{"compound": "InAlB4SbAs5", "space_group": "Cm, #8", "method": "PET-OMAD-S (machine-learned potential)", "speed of sound (shear waves, polycrystal) [km s⁻¹]": 3.197, "elastic-constant Debye temperature TD [K]": 405.8}
{"compound": "YSc3Sb3Te", "space_group": "Amm2", "method": "PET-OMat-S (machine-learned potential)", "speed of sound (shear waves, polycrystal) [km s⁻¹]": 2.423, "elastic-constant Debye temperature TD [K]": 269.0}